Ir2VTa in I4mm; DFT (PBEsol) (remark: doubtful); total energy with respect to the P4/mmm configuration with 0% unlike-atom pairs: 10.33 meV per atom